Calculated properties

Within r²SCAN ΔSCF on r²SCAN+rVV10 geometries, an O atom (in C3H7O; bonded to C, and to Ga of the surface) of reacted iPrOH (split into C3H7O (on Ga) and H (on N)) on bare GaN(10-10) (coverage 1.01 per nm²) (remark: its lab check passed, but had no case like this; other products may be lower) is found to have an O 1s BE (vs. E_vac of the adsorbate-free surface, one-point calibration to experiment) of 535.26 eV.

An In atom (bonded to 5 O; 3.91 Å from the defect) at an O vacancy holding two H (charge 0; as two H on metals; the missing O was bonded to 3 In and 1 Zn; nearest metals In at 2.2 Å, Zn at 2.2 Å, In at 2.3 Å, In at 2.5 Å and Ga at 3.2 Å) in amorphous In-Ga-Zn oxide (In:Ga:Zn = 4:1:1) was studied in LAK on r²SCAN geometries (remark: such values missed their lab check, which had only other elements; a learned potential made the glass), where its ¹¹⁵In quadrupolar coupling constant C_Q equals 165 MHz.

Within PBEsol, the O adatom on the (111) surface of Co in Fm-3m, no. 225 (non-reconstructed (332) vicinal, 11.3 Å terraces separated by close-packed type-B steps with triangular microfacets, O at the step in 1-fold coordination with edge Co, O–O spacing 7.3 Å along the step) (remark: not checked against measurements; on a coarse k-mesh; may be a saddle) is found to have a relative energy (lowest-energy step site set to zero) of 1.48 eV.

Within r²SCAN+rVV10//rev-vdW-DF2, TiBr4 adsorbed on Al-terminated Al3Ti(110) precovered with 7.1 CH3 per nm² (1.4 nm² cell) (remark: the same calculation in rev-vdW-DF2 missed its lab check on clean surfaces; an adsorbed state may be short-lived; the layer has a lower arrangement that the search missed; the search may have missed a lower arrangement of the layer; the layer is metastable) is found to have an E_ads (negative if bound) of -0.45 eV.

the gas-phase reaction of Pt(CH3)2(CO) with CH3OH giving the oxidative-addition product PtH(CH3O)(CH3)2(CO) was studied in r²SCAN-D4//ωB97X-D3(BJ) (remark: the same calculation in ωB97M-V missed its lab check on activation energies), where its activation enthalpy at 298 K relative to the separated reactants on the singlet surface equals 77.6 kJ mol⁻¹.

Within r²SCAN molecular dynamics, one impact of a neutral 35 eV Ar atom on free monolayer of h-BN (incident along the normal, on a line that passes 0.71 Å from B at the top and 0.73 Å from N at the top, slab at 0 K, depths below the host's highest atom, negative above it) (remark: one trajectory, not a mean) is found to have a kinetic energy (KE) of the bombarding particle after 1 fs of 35.03 eV, a kinetic energy (KE) of the bombarding particle after 6 fs of 34.82 eV, a kinetic energy (KE) of the bombarding particle after 11 fs of 33.00 eV, a kinetic energy (KE) of the bombarding particle after 16.4 fs of 24.35 eV, a kinetic energy (KE) of the bombarding particle after 21.9 fs of 9.28 eV and a kinetic energy (KE) of the bombarding particle after 25.6 fs of 3.30 eV.

Si-doped BP (F-43m, 3.12% of P sites substituted, 1.3×10²¹ cm⁻³) (neutral dopants arranged periodically, fixed undoped r2SCAN cell, without spin-orbit interaction) was studied in HSE06 on r²SCAN geometries (remark: this method missed its lab check), where its calculated doping-induced change in the separation of the host-like conduction and valence band edges equals -0.132 eV.

Within rev-vdW-DF2//r²SCAN+rVV10, the reaction GeH4(g) + H* → GeH3* + H2(g) (exchange with a surface group; the molecule's H atom bonds to the surface group's H atom, and the rest of the molecule stays on the surface) at a surface In atom on H-covered InN(0001) surface (three out of four top-layer atoms carry H, 1.30 nm² simulation cell) (remark: not checked against measurements) is found to have an adsorption energy before reaction (negative if bound) of -0.47 eV, an E_rxn (separated products vs. separated reactants) of -0.49 eV, a reaction energy to the adsorbed product state, referenced to the separated reactants, before desorption of -0.60 eV and an energy cost of desorbing the gaseous product from the surface of 0.11 eV.

Within ωB97M-V/SMD//B3LYP-D4, the aqueous oxidation of the Si-Sb bond of SiH2(OH)-SbH2 (a cluster model of antimony-doped silicon) by H2SO5 (microsolvated by 3 additional waters, 1 M etchant with its components preassociated, oxidation in a single step) (remark: this method missed its lab check) is found to have an electronic energy change on forming the reactant complex from the isolated reactants of -32.4 kJ mol⁻¹, an electronic energy of the transition state relative to the separated reactants (Si-O forms, Sb-O forms, Si-Sb breaks, O-O breaks and 2 H transfers) of 26.0 kJ/mol and an electronic energy of the product complex relative to the isolated reactants of -490.7 kJ mol⁻¹.

the aqueous conversion of [Mn(C2H3N3)2(H2O)4]²⁺ (octahedral, sextet, ligand bound by 2 ring N, protonated at ring N ×2) to [Mn(C2H3N3)2(H2O)3]²⁺ (trigonal bipyramidal, sextet, ligand bound by 2 ring N, protonated at ring N ×2) (balanced by liquid water; ligand, in any protonation state: 1,2,4-triazole) was studied in ωB97M-V/SMD//B3LYP-D4 with no outer waters (remark: not checked against measurements), where its change in standard Gibbs free energy at 25 °C equals 19.8 kJ mol⁻¹.

Within RPBE//r²SCAN+rVV10, the reaction N-H* + Si(OMe)4 → N-Si(OMe)3* + MeOH (first ligand exchange) on β-Si3N4(0001) functionalized with 6.0 NH2 and 6.0 NH per square nanometer (simulation cell of area 1.50 nm²) (remark: not checked against measurements) is found to have a reactant adsorption energy (negative if bound) of 0.25 eV, an energy of reaction ΔE_r (reactants and products both separated) of 0.72 eV, a reaction energy from separated reactants to separated products at the most favorable site found of 0.66 eV, a ΔE_rxn from separated reactants to products still adsorbed on the surface of 1.13 eV and a ΔE for desorption of the volatile product of -0.40 eV.

the gas-phase dissociative ionization e⁻ + W(CO)4(PMe3) → W(CO)3(PMe3)⁺ + CO + 2 e⁻ was studied in B2GP-PLYP-D3(BJ)//ωB97X-D3(BJ) (remark: not checked against measurements), where its thermodynamic threshold (T = 0 K) equals 9.31 eV.

Within RPBE, an adsorbed Mn monomer on Ni(111) stretched biaxially by 1.5% (remark: the same calculation in r2SCAN+rVV10 missed its lab check on metal adatoms) is found to have an adatom binding energy relative to the free atom (negative = bound) of -2.904 eV.

Within DD-RSH-CAM, Rh_Ge in cristobalite-like GeSe2 in I-42d, no. 122 (remark: less sure for a partly filled d or f shell) is found to have a (+1/0) charge transition level above the VBM of 0.49 eV, a (+1/0) charge transition level below the CBM of 2.37 eV, a (0/−1) charge transition level above the VBM of 1.10 eV, a (0/−1) charge transition level below the CBM of 1.75 eV, a (−1/−3) charge transition level above the VBM of 2.27 eV and a (−1/−3) charge transition level below the CBM of 0.58 eV.

Within PBEsol on HSE06 geometries, the Ti_Hf–Si_Hf complex in o-HfO2 in Pca21, no. 29 (charge -3, spin 3/2, about C1 symmetry, nucleus: O with 1 Si at 1.68 Å and 2 Hf at 2.17 to 2.22 Å, 3.65 Å from the atom with the most spin) (remark: a state with opposed spins is lower; the ground state is unsure; the electron may be partly the host's own) is found to have a Fermi contact hyperfine coupling a_iso of ¹⁷O of -22.2 MHz, an A_dip(¹⁷O) (A∥ = A_iso + 2A_dip) of -3.17 MHz and a Voronoi spin population of the atom of 0.066 electrons.

The S_Si–N_Si complex in Si (ground-state structure at each charge state q) was studied in HSE06 (remark: a charge isn't stable at this strain), where its ε(+1/0) − E_VBM at -2% (001) biaxial strain, lowest-energy orientation equals 0.894 eV and its ε(+1/0) − E_VBM at +2% (001) biaxial strain, lowest-energy orientation equals 0.854 eV.

Within r²SCAN+rVV10, the reaction N2H4 → NHNH2* + H* (dissociative adsorption) on bare Pt(111) (1.07 nm² cell) (remark: its electronic state is in doubt) is found to have a zero-point energy correction to the activation energy from the adsorbed state of -0.19 eV, a zero-point correction to E_TS, with the separated reactants as the zero of energy of -0.09 eV, a ZPE correction to the adsorption energy of the unreacted adsorbed state of 0.09 eV and a difference in zero-point energy between the product and the separated reactants (product minus reactants) of -0.04 eV.

The removal of one surface atom as NO(g) on ZrN(100) from a bare start, with 2.4 N per nm² substituted, each by 2 O (cell area 0.84 nm²) was studied in rev-vdW-DF2//r²SCAN+rVV10 (remark: not checked against measurements; a rebuilt layer, which a real surface needn't reach; an upper bound), where its removal energy at the easiest site found, with any ligands taken from the surface equals 8.01 eV.

Nb_C in C in Fd-3m, no. 227 (charge -1, spin 1, about Td symmetry, nucleus: C with 3 C at 1.49 Å and 1 Nb at 1.90 Å, 1.9 Å from the atom with the most spin, mean of 4 alike) was studied in HSE06, where its isotropic HFCC for ¹³C equals -11.8 MHz, its anisotropic ¹³C HFC A_aniso (A∥ = A_iso + 2A_aniso) equals 0.28 MHz, its Voronoi spin population of the atom equals 0.049 electrons, its local s-channel spin population (PAW-sphere projection) equals -0.004 electrons and its site-projected net spin of p character (PAW sphere) equals -0.022 electrons.

a free-standing (110) film of 6 cation layers cut from rutile (P42/mnm) GeO2 (2×1 cell, bare, doped with 1 Si for Ge per 36 Å² cell, dopants in the second cation layer) was studied in r²SCAN+rVV10 (remark: this method missed its lab check), where its Si segregation energy relative to the slab centre (negative if favourable) equals -0.054 eV per Si.

Within RPBE//rev-vdW-DF2, NH2NH adsorbed on Mo(321) precovered with 1.2 C6H6 per nm² (1.67 nm² cell) (remark: the same calculation in rev-vdW-DF2 missed its lab check on clean surfaces; the clean surface's cell may differ in width) is found to have a ΔΔE_ads vs. clean surface (positive = weaker binding) of 0.09 eV.

Within harmonic transition-state theory on r²SCAN+rVV10//rev-vdW-DF2, Ir(211): BH2OC(CF3)(CHC(CF3)(O))* -> BHOC(CF3)(CHC(CF3)(O))* + H* (remark: the same calculation in rev-vdW-DF2 missed its lab check on barriers; a bond is so stretched that an adsorbate may be little more than its pieces; a lower, chelated state may have been missed; the barrier may be far too high, as the path may not begin at the reactant's lowest pose) is found to have a log10(k_1/s⁻¹), forward step, T = 200 °C of 11.4, a log10(k_1/s⁻¹), forward step, T = 300 °C of 11.6 and a log10(k_1/s⁻¹), forward step, T = 400 °C of 11.7.

Within HSE06 on r²SCAN geometries, an O atom (bonded to 1 In and 3 Zn; 2.66 Å from the defect) at an O vacancy (charge +2; the missing O was bonded to 2 In and 1 Zn; nearest metals In at 1.7 Å, In at 2.4 Å, Zn at 2.8 Å, Ga at 3.1 Å and Zn at 3.5 Å) in amorphous In-Ga-Zn-O (In:Ga:Zn = 2:1:2) (remark: such values missed their lab check; a learned potential made the glass) is found to have a nuclear quadrupole coupling constant C_Q of ¹⁷O of -2.43 MHz.

The reaction NH3 → NH2* + H* (dissociative adsorption) on tungsten (110) surface with half a monolayer of oxygen adsorbed in three-fold hollows in a (2×1) pattern (surface supercell of 1.13 nm²) was studied in rev-vdW-DF2//r²SCAN+rVV10 (remark: not checked against measurements), where its adsorption energy before reaction (negative if bound) equals -1.09 eV and its E_rxn (product vs. separated reactants) equals -1.53 eV.